Simulation summary

vdW-DF3-opt2 predicts that ZnAl5 in P-3m1 has a ΔHf of 0.00 eV/atom. r²SCAN predicts that KZn4SbO7 in P63mc has a lattice thermal conductivity along the most conductive direction at 300 K (BTE, r2SCAN) of 4.78 W/(m·K).